Computed values

CaAg2Se2 (P-3m1, #164), (11-20) face, 4.3 Å thick / DFT (PBEsol) / electron affinity χ: 3.55 eV
AgAuPdSn (F-43m, #216), (110) face, 13.8 Å thick / BEEF-vdW / theoretical bandgap: 0.00 eV
Ti3Se4 (C2/m), (010) surface, 6.9 Å film / r2SCAN meta-GGA / average nearest-neighbor distance ⟨dNN⟩: 2.461 Å / vertical distance between the film's topmost and bottommost nuclei: 6.145 Å / minimum nearest-neighbour distance: 2.418 Å
Hf3S2SeTe3 (P31m, #157) / r2SCAN+D3(BJ) / a-axis length: 6.614 Å / lattice constant c: 6.439 Å
wolframite-type MgMoO4 (P2/c), Ga substituting for Mg, 1 in 4 / r2SCAN meta-GGA / total spin magnetic moment of the cell: 1 μ_B / maximum local spin moment: 0.505 μ_B
Ba2Mg2Ga (C2/c, #15), neutral antisite Ga on the Mg sublattice, simulation box of 40 atoms / r2SCAN+SOC / density of states within about 0.4 eV of the Fermi energy: 0.604 states/eV per atom
Ca5Mg (P-6m2, #187), (11-20) face, 3.8 Å thick / r2SCAN meta-GGA / density of states within about 0.2 eV of the Fermi energy: 1.309 states/eV per atom
TaNiSi (Pnma), (100) surface, 9.2 Å film / r2SCAN meta-GGA / average nearest-neighbor distance ⟨dNN⟩: 2.372 Å / vertical distance between the film's topmost and bottommost nuclei: 8.817 Å / minimum nearest-neighbour distance: 2.205 Å
V2Mn3Ru3 (R3m, #160), neutral Mn monovacancy (next to 1 Mn, 7 Ru and 6 V), simulation box of 32 atoms / PBEsol+DMFT / largest screened d-shell local moment in the paramagnetic phase: 3.463 μ_B / largest unscreened (instantaneous) d-shell local moment: 3.660 μ_B
In2Ga3AsSb4 (R3m, #160), (11-20) face, 4.4 Å thick / SOGGA (remark: doubtful: it includes the strain energy of another functional's geometry) / E_surf: 0.44 J m⁻²
ZrSnS4 (P21, #4), (100) face, 18.7 Å thick / r2SCAN meta-GGA / VBM depth below vacuum: 6.76 eV
Mg2GaAl2 (P2/m, #10), (001) face, 6.9 Å thick / PET-OMAD-S (machine-learned potential) / E_surf: 0.94 J m⁻²
ZrTa2Al4 (I4/mmm, #139) / r2SCAN meta-GGA / enthalpy of formation: -0.42 eV/atom
Cs2WOBr2Cl3 (Fmm2, #42) / r2SCAN meta-GGA (remark: doubtful: the average over energy may be far from the value at the Fermi level itself, and can even change the other way) / density of states within about 0.4 eV of the Fermi energy: 0.288 states/eV per atom
SrPt2SnAs (P21/m, #11), (010) face, 8.9 Å thick / r2SCAN meta-GGA / electron work function: 4.02 eV
Sc2SiSe (R-3m), (11-20) surface, 5.7 Å film / r2SCAN+SOC / electron work function: 4.01 eV
MgMnIn4Se8 (R3m, #160), Bi at the Se position (next to 3 In and 1 Mg), 1 out of 16 / r2SCAN+rVV10 (remark: not the ground state) / density of states within about 0.4 eV of the Fermi energy: 0.175 states/eV per atom / spin polarization near EF: 45.31 % / total spin magnetic moment of the cell: 9.136 μ_B / maximum local spin moment: 4.523 μ_B
NaBaIrH6 (F-43m, #216), Cd at the Ir position, 1 out of 4 / TASK / total spin magnetic moment of the cell: 1 μ_B / maximum local spin moment: 0.091 μ_B
HfIr2Zn (Fm-3m), neutral Ir vacancy, 32-atom cell, from the pure elements / r2SCAN+SOC / formation energy: 1.73 eV
4H-Ge (P63/mmc, #194), substitutional Cd dopant (site 2 of 2), 1 out of 72 / MACE-MPA-0 (machine-learned potential) / substitution energy E_sub: 0.81 eV
MgCo6AsP3 (P-6m2), Ir substituting for Co (4-fold site), 1 in 18 / rev-vdW-DF2 / density of states within about 0.4 eV of the Fermi energy: 0.625 states/eV per atom
CaCuBi (P4/nmm, #129) / TM / density of states within about 0.2 eV of the Fermi energy: 0.145 states/eV per atom
Ti3VN4 (Cmmm, #65) / DFT (PBEsol) / density of states within about 0.4 eV of the Fermi energy: 0.477 states/eV per atom
SrCaGa2 (Amm2) / DFT (PBEsol) / mean atomic volume: 27.2 Å^3/atom
Ca2IrPt3Si4 (P-4m2), neutral Si vacancy (site 2 of 3), 30-atom cell / r2SCAN meta-GGA / density of states within about 0.4 eV of the Fermi energy: 0.385 states/eV per atom
PtNb2Se6 (C2/m, #12), neutral Se monovacancy (site 1 of 3), pure-element reservoirs, 27-atom supercell / rMS-RPBEl (remark: doubtful: it includes the strain energy of another functional's geometry) / formation energy: 2.37 eV
Sn2GeSi4C3 (Cm, #8) / PET-MAD-S 1.6 (machine-learned potential) / mean atomic volume: 15.5 Å^3/atom
IrPtGe2 (P21/m, #11), (010) face, 5.5 Å thick / DFT (PBEsol) / electron work function: 4.78 eV
Fe2Pd3Au (P4/mmm), (110) surface, 5.8 Å film / HSE06 hybrid DFT / electron work function: 4.58 eV
Sr2Sn2Bi (Cmmm, #65), (110) face, 8.7 Å thick / PET-OMAD-S (machine-learned potential) / E_surf: 0.52 J m⁻²
Nb3MnS6 (P6322, #182), Cd at the Mn position, 1 out of 4 / HSE06 hybrid DFT / total spin magnetic moment of the cell: 14.23 μ_B / maximum local spin moment: 4.410 μ_B
Si2CN4 (Aea2, #41), Ge at the C position, 1 out of 4 / DFT (PBEsol) / substitution energy E_sub: 2.89 eV